pristine TiN(100) against an amorphous Al₂O₃ surface carrying 7.2 OH groups per nm², initial uptake of Mo(C6H6)2 after the inhibitor aniline (100 Pa; a full layer wherever it stays), precursor pressure of 10 Pa
functional: transition-state theory on r2SCAN+rVV10 (no better than guessing on published processes)
remark: this method missed its lab check on sticking probabilities; first steps on ideal surfaces, not a film's selectivity; one patch of a glass that a learned potential made; the slab has a lower form; this approach missed its lab check on selectivity; uptake on TiN(100) is rough
base-10 logarithm of the TiN(100)-to-Al₂O₃ uptake rate ratio at 150 °C: -31.5

isolated slab of 6 cation layers cut parallel to the (2̄01) plane of β-Ga₂O₃ (space group C2/m), hkl for a 12.2 × 3.0 × 5.8 Å cell, ε_biax = +2%, bare
functional: one-shot HSE06 on r2SCAN+rVV10 orbitals and geometries
remark: not checked against measurements; the k-mesh can miss a band edge
IP (average of both sides): 8.77 eV
mean of the top- and bottom-surface EAs: 4.83 eV
computed Eg (counting any surface states): 3.94 eV

NTi in Fm3̄m, no. 225, [210] tensile deformation with full transverse and shear relaxation
functional: r2SCAN
volume change at 1% tensile strain: 0.6 %
volume change at 2.5% tensile strain: 1.5 %
volume change at 5% tensile strain: 2.9 %
volume change at 7.5% tensile strain: 4.4 %
volume change at 10% tensile strain: 5.9 %

(2×2) phase of fcc-site O on Ir(111) at 1/4 ML coverage, Cl atom (in Cl3Si; bonded to Si; one of 2 alike) of reacted SiCl4 (split into Cl3Si (on Ir and O) and Cl (on Ir)), adsorbate coverage of 0.98 per nm²
functional: PBEsol ΔSCF on r2SCAN+rVV10 geometries
remark: not checked against measurements; other products may be lower
Cl 2p3/2 XPS chemical shift referenced to Cl bonded to Si in the free SiCl₄ molecule after addition of the adsorbate-free surface's work function: -1.62 eV

gas-phase AsOF₃ fragmenting into AsOF₂ and atomic fluorine
functional: CCSD(T)//ωB97X-D3(BJ)
remark: not checked against measurements
BDE(0 K): 4.61 eV

AlMe3 adsorbed on bare Ge(111), with adatoms and rest atoms (2×2), coverage 0.60 per nm², reacted: split into AlC2H6 (on Ge) and CH3 (on Ge), 1 Al-C bond opened
functional: RPBE-D3//r2SCAN+rVV10
remark: the same calculation in r2SCAN+rVV10 missed its lab check; counts from the monomer, though the vapour can be largely dimers; other products may be lower
reaction energy for chemisorption from the gas, with reaction at the surface (negative = exothermic): -1.31 eV

clean Mo(110), MoCl5 adsorbed on a full inhibitor layer of hexanethiol (bound by HexSH → C6H13* + S* + ½ H2; 2.6 per nm²), less one molecule per cell,, surface cell area 1.54 nm², p = 10 Pa
functional: transition-state theory on rev-vdW-DF2//r2SCAN+rVV10
remark: not checked against measurements; its electronic state is in doubt; with estimated vibrations
log10 of the fractional coverage of physisorbed or chemisorbed intact molecules in equilibrium with the gas at 400 °C, not counting reactions: 0.0

gas-phase dissociative electron attachment e⁻ + SiH2(OSiMe3) → SiH(OSiMe3)⁻ + H
functional: PBE0-D3(BJ)//ωB97X-D3(BJ)
remark: not checked against measurements
thermodynamic energy threshold E_thr at 0 K: 1.86 eV

hydroxylated monoclinic ZrO2(-111), with 4.5 bridging OH per nm², H2 adsorbed on a full inhibitor layer of (dimethylamino)trimethylsilane (bound by SiMe3(NMe2) + H* → SiC3H9* + C2H7N; 3.0 per nm²), 1.33 nm² cell
functional: HSE06-D3(BJ)//r2SCAN+rVV10
remark: r2SCAN+rVV10 missed its lab check on layers' densities and losses
molecular adsorption energy, E(surface + molecule) − E(surface) − E(molecule): -0.05 eV

clean C54 TiSi₂(001) surface, surface Ti atom (bonded to H and 7 Si, and to C and Al of the adsorbate; 0.1 Å above the adsorbate-free surface's top heavy atom) beside reacted AlMe2Cl (inserted into a surface bond), adsorbate coverage of 0.64 per nm²
functional: PBEsol ΔSCF on r2SCAN+rVV10 geometries
remark: its lab check passed, but had no case like this; the thin slab distorts; the surface is metastable, as it has a lower form; its calibration, in a metal, may not carry over; other products may be lower
Fermi-referenced Ti 2p3/2 XPS binding energy calibrated to a single measured peak: 453.90 eV

monoclinic HfO2 in P21/c, Zr on Hf's site next to interstitial H, net spin 1 μB at charge 0 and 0 μB at charge -1, in a metastable form at charge -1
functional: HSE06
remark: one charge is never the lowest (negative U); a lower electronic state was found; the host also self-traps holes; such energies were too low in their lab check
vertical photoluminescence energy for hole capture at charge -1: 4.75 eV

amorphous HfF₄ model, reaction HfH2* + 2 F* → Hf vacancy + HfH2F2(g) at a top Hf atom (originally bonded to 6 F), cell area 1.39 nm²
functional: ωB97M-V//r2SCAN+rVV10
remark: not checked against measurements; one site of one small amorphous model
energy required for desorption of the etch product: 3.15 eV

gas-phase dissociative ionization e⁻ + ZnMe2 → ZnMe⁺ + CH3 + 2 e⁻
functional: B2GP-PLYP-D3(BJ)//ωB97X-D3(BJ)
remark: not checked against measurements
thermodynamic energy threshold E_thr at 0 K: 10.31 eV

clean Ru(0001), dichlorobis(cyclopentadienyl)hafnium adsorbed on a full inhibitor layer of (dimethylamino)trimethylsilane (bound by SiMe3(NMe2) → SiC5H14N* + ½ H2; 1.9 per nm²), less one molecule per cell,, supercell area of 1.57 nm²
functional: r2SCAN+rVV10
minimum Cl(molecule)–Ru(surface) distance: 2.51 Å
minimum Hf(molecule)–Ru(surface) distance: 2.83 Å
z(Hf, precursor) − z(top heavy atom, undisturbed layer): -1.8 Å
Q_Bader(adsorbate): -0.32 e

amorphous SiO₂ film on a monolayer of MoS₂, O atom (bonded to 1 H at 0.96 Å and 1 Si at 1.61 Å with an angle of 120°; 3.3 Å into the amorphous SiO2 from the interface) in a stack
functional: HSE06 ΔSCF on HSE06+D3(BJ) geometries
remark: atoms' shifts narrowly missed their lab check; one small model of the interface
ΔBE(O 1s) vs. the amorphous SiO₂ interior mean: 0.53 eV

amorphous TiO2 with 4.1 OH per nm², H2O adsorbed on a full inhibitor layer of bis(dimethylamino)dimethylsilane (bound by SiMe2(NMe2)2 + H* → SiC4H12N* + C2H7N; 2.0 per nm²), 1.46 nm² cell
functional: transition-state theory on r2SCAN+rVV10
remark: this method missed its lab check on layers' densities and losses; one patch of a glass that a learned potential made
Arrhenius activation energy Ea,des for desorption of the intact molecule, T = 250 °C: 0.70 eV
log10 of the pre-exponential factor for molecular desorption in s⁻¹ at 250 °C: 16.7
log10 k_des (k_des in s⁻¹) for desorption of the intact molecule at 150 °C: 8.4
log10 k_des (k_des in s⁻¹) for desorption of the intact molecule at 250 °C: 10.0
log10 k_des (k_des in s⁻¹) for desorption of the intact molecule at 350 °C: 11.1
log10 k_des (k_des in s⁻¹) for desorption of the intact molecule at 450 °C: 11.9